Compound & Symmetry & Case & expt. & Method & Remark & Result \\
\hline
O/RhAl(110) adlayer system with atomic O on the mixed Al/Rh termination & - & lateral cell area: 1.01 nm² & - & rev-vdW-DF2 & the surface itself rearranges & surface work function at 8.9 adsorbates/nm² 5.78 eV; Δq_Bader per adsorbate (mean, negative for electron gain) at 8.9 nm⁻² -1.48 e; surface work function at 9.9 adsorbates/nm² 5.71 eV; Δq_Bader per adsorbate (mean, negative for electron gain) at 9.9 nm⁻² -1.50 e; surface work function at 11.9 adsorbates/nm² 5.26 eV; Δq_Bader per adsorbate (mean, negative for electron gain) at 11.9 nm⁻² -1.48 e \\
p(2×1)-O/Mo(110) (0.5 ML, threefold hollow) & - & Ga atom (in C4H10Ga; bonded to 2 C, and to 2 O of the surface) of reacted GaEt3 (split into C4H10Ga (on O) and C2H5 (on Mo)), adsorbed at an areal density of 0.89/nm² & - & r²SCAN ΔSCF on r²SCAN+rVV10 geometries & its lab check passed, but had no case like this; its calibration, in a metal, may not carry over; other products may be lower & Fermi-referenced Ga 2p3/2 XPS binding energy calibrated to a single measured peak 1117.32 eV \\
gaseous SiH2(PMe3) & - & name: dihydrido(trimethylphosphine)silicon & - & binary-encounter-Bethe (BEB) theory on Hartree-Fock orbitals with an ωB97M-V threshold & not checked against measurements & electron-impact ionization rate constant (Maxwellian EEDF, Te = 2 eV) 1.4e-15 m³/s; electron-impact ionization rate constant (Maxwellian EEDF, Te = 3 eV) 7.1e-15 m³/s; electron-impact ionization rate constant (Maxwellian EEDF, Te = 5 eV) 3.3e-14 m³/s; electron-impact ionization rate constant (Maxwellian EEDF, Te = 10 eV) 1.4e-13 m³/s \\
an isolated pair of neutral Nb and Bi atoms & - & lowest electronic state found, the interaction energy over the bare nuclei's repulsion & - & scalar-relativistic r²SCAN & not checked against measurements & screening function of the repulsive pair potential at 0.4 Å 0.0636; screening function of the repulsive pair potential at 0.45 Å 0.0501; screening function of the repulsive pair potential at 0.5 Å 0.0400; screening function of the repulsive pair potential at 0.6 Å 0.0266; screening function of the repulsive pair potential at 0.7 Å 0.0182; screening function of the repulsive pair potential at 0.8 Å 0.0125 \\
non-crystalline Al2O3 with 7.2 surface OH groups per square nanometer & - & reaction [C2H3O2]* + Mo(cht)(CO)3 → [C2H3O2]Mo(cht)(CO)2* + CO (Mo(cht)(CO)3 = tricarbonyl(cycloheptatriene)molybdenum) at a full inhibitor layer of acetic acid (bound by AcOH + OH* → C2H3O2* + H2O; 5.4 per nm²), less one molecule per cell,, slab cell with a surface area of 1.11 nm² & - & HSE06-D3(BJ)//r²SCAN+rVV10 & not checked against measurements; one patch of a glass that a learned potential made; the reference layer relaxed to a lower form; the slab has a lower form & energy change of reaction from isolated reactants to adsorbed products 0.32 eV; overall reaction energy, separated reactants to separated products 0.59 eV \\
amorphous In-Zn oxide (In:Zn = 1:3) & - & O atom (bonded to 4 Zn at 1.98 to 2.20 Å), defect-free, quenched sample 1 & - & r2SCAN meta-GGA & such values missed their lab check; a learned potential made the glass & C_Q(¹⁷O) -2.26 MHz; quadrupole asymmetry parameter η 0.54 \\
loss of neutral Pt from gas-phase Pt(PF3)⁺ to give PF3⁺ & - & - & - & ωB97M-V//ωB97X-D3(BJ) & not checked against measurements; includes a large, rough spin-orbit shift; unsure, as CCSD(T) disagrees; a ground state's spin is unsure & dissociation energy D_0 5.52 eV \\
gaseous GeMe(SiH3) & - & name: methyl(silyl)germanium & - & ωB97M-V//ωB97X-D3(BJ) & - & cation energy change on optimisation from the neutral molecule's geometry -0.54 eV; anion relaxation energy (E_relaxed − E_neutral geometry) -0.14 eV \\
CrB-type AlHf & - & - & - & TASK & not checked against measurements & specific Sharvin conductance, (111) plane 0.728 ×10¹⁵ S/m²; orientation-averaged ballistic conductance per unit area 0.595 ×10¹⁵ S/m² \\
isolated Al⁰–Ag⁰ atom pair & - & lowest electronic state found, relative to the separated-atom limit & - & scalar-relativistic CCSD(T) & not checked against measurements & potential energy of interaction with the atoms 0.2 Å apart 10966.5 eV; potential energy of interaction with the atoms 0.25 Å apart 6730.6 eV; potential energy of interaction with the atoms 0.3 Å apart 4437.9 eV; potential energy of interaction with the atoms 0.35 Å apart 3097.6 eV; potential energy of interaction with the atoms 0.4 Å apart 2204.9 eV; potential energy of interaction with the atoms 0.45 Å apart 1581.6 eV \\
hydroxylated monoclinic ZrO2(-111), with 4.5 bridging OH per nm² & - & tetrakis(dimethylamido)hafnium adsorbed on a full inhibitor layer of butanethiol (bound by BuSH + OH* → C4H9S* + H2O; 3.0 per nm²), 1.33 nm² cell & - & transition-state theory on rev-vdW-DF2//r²SCAN+rVV10 & not checked against measurements; with estimated vibrations & molecular desorption activation energy from the local Arrhenius slope at 250 °C 0.77 eV; log10 k_des (k_des in s⁻¹) for desorption of the intact molecule at 150 °C 9.9; log10 k_des (k_des in s⁻¹) for desorption of the intact molecule at 250 °C 11.7; log10 k_des (k_des in s⁻¹) for desorption of the intact molecule at 350 °C 12.9 \\
reaction HMe-amd* → Me-amd* + H* on Ni/Si-terminated NiSi(111) & - & HMe-amd: N,N'-dimethylacetamidine, Me-amd: N,N'-dimethylacetamidinate & - & harmonic transition-state theory on RPBE//rev-vdW-DF2 & - & log10 of the forward rate constant in s⁻¹ at 200 °C 6.9; log10 of the forward rate constant in s⁻¹ at 300 °C 8.1; log10 of the forward rate constant in s⁻¹ at 400 °C 8.9; log10 of the site-normalized backward rate constant in s⁻¹ at unit coverages, 300 °C 2.5; log10 of the probability of reaction per surface impingement from the gas at 300 °C -4.1 \\
rutile (TiO2) & - & hydrogen atom occupying an oxygen lattice site & TiO2 (phase not stated): defect level below the conduction band 20 meV (for H, shallow donor) & DD-RSH-CAM & this method missed its lab check & (0/+) donor level above the valence band 3.32 eV; (0/+) donor level below the conduction band 0.76 eV \\
TlPd3H & No. 221 & r2SCAN-optimized geometry & - & HSE06 + Boltzmann transport with a constant relaxation time & the same calculation in r2SCAN missed its lab check on Hall coefficients for a constant mean free path; the mean Hall coefficient's sign depends on the scattering that is assumed & weak-field ordinary Hall coefficient at 295 K -7.20 ×10⁻¹⁰ m³/C \\
ZnGaInO4 & No. 10 & rhenium atom occupying a gallium lattice site, Ga and Zn ordered in rows, charge +3, spin 1/2, about Cs symmetry, nucleus: O with 1 Re at 1.81 Å and 2 Zn at 2.11 to 2.12 Å, 1.81 Å from the atom with the most spin & - & HSE06 hybrid DFT & - & isotropic ¹⁷O HFCC -10.0 MHz; anisotropic ¹⁷O hyperfine coupling constant b (A∥ = a + 2b) -21.9 MHz; ¹⁷O quadrupole coupling constant 6.19 MHz; η 0.48; Voronoi spin population of the atom 0.116 electrons; site-projected net spin of s character (PAW sphere) 0.002 electrons \\
the gas-phase dissociation GaMe2(SMe)⁻ → GaMe(SMe)⁻ + CH3 & - & - & - & ωB97M-V//ωB97X-D3(BJ) & not checked against measurements & dissociation energy D_0 1.66 eV \\
AlH3Cl(ads) → AlH2Cl(ads) + H(ads) on the W(110) surface & - & - & - & harmonic transition-state theory on rev-vdW-DF2 & this method missed its lab check on barriers & log10 of the forward rate constant in s⁻¹ at 200 °C 12.8; log10 of the forward rate constant in s⁻¹ at 300 °C 12.9; log10 of the forward rate constant in s⁻¹ at 400 °C 12.9; log10 of the site-normalized backward rate constant in s⁻¹ at unit coverages, 300 °C 10.6 \\
non-crystalline SiOCN with 11 atom % H (represented by Si40O40N18C10H14) & - & reaction Si-N + NH3 → Si-NH2 + H-N of one molecule with one Si-N bond, at one 1.75 Å bond picked for a low transition state and for a low product, with the attacked Si bonded to 2 O and 2 N, and the leaving N to 3 Si at angles of 125° and 126° to the bond & - & PBE0-D3(BJ) on r²SCAN+rVV10 geometries & the same calculation in r2SCAN+rVV10 missed its lab check on reaction energies; the glass is a bond-switching model & reaction energy relative to the gas-phase molecule and the pristine glass (negative = exothermic) -1.03 eV \\
IrAl & Pm-3m & interstitial Ir & - & GGA-PBEsol & the same calculation in r2SCAN missed its lab check on diffusion in compounds & migration barrier Em 0.45 eV \\
second intermediate in the aqueous cleavage of the Si-O bond of Si(NH2)2(OH)-OSiH3 (a cluster model of silicon oxynitride) by HF2⁻ & - & 3 further explicit waters, etchant at 1 mol/L, associative path; at this point: adduct & - & B3LYP-D4/C-PCM & - & d(Si–O) for the bond to the leaving group 1.740 Å; new Si–F bond length 1.710 Å; angle θ between the newly formed bond and the bond to the leaving group (LG) 172 deg \\
the reaction C2H5* → CH3* + CH2* on Ir(111) & - & - & - & RPBE//rev-vdW-DF2 & not checked against measurements & reaction energy at infinite separation of the adsorbed species 0.23 eV \\
interstitial H in non-crystalline In-Ga oxide of metal ratio In:Ga = 2:1 & - & averaged over samples & - & r²SCAN + transition-state theory & a learned potential made the glass; the activation energy is too high, to judge by measurements & log D (base 10, D in cm²/s) for the +1 charge state at 100 °C -19.0; log D (base 10, D in cm²/s) for the +1 charge state at 200 °C -15.3; log D (base 10, D in cm²/s) for the +1 charge state at 300 °C -12.9; log D (base 10, D in cm²/s) for the +1 charge state at 400 °C -11.2 \\
beta-Si3N4 & P63/m & O on N's site next to a vacancy of N, charge 0, C1 but nearly Cs symmetry & - & PBEsol at r²SCAN's lattice & - & ⟨d(O–Si)⟩ over 2 Si neighbors of the defect O 1.666 Å \\
baddeleyite-type HfO2 & - & carbon interstitial defect, net spin moment: 1 μB for charge -3, 0 μB for charge -4, metastable defect configuration for charge -3 & - & HISS & one charge is never the lowest (negative U); the same atoms are lower as another defect; an unsure charge correction; such values missed their lab check & Eem^vert (e⁻ capture, initial q = -3) 0.56 eV; vertical defect-to-conduction-band transition energy, initial charge -4 3.29 eV \\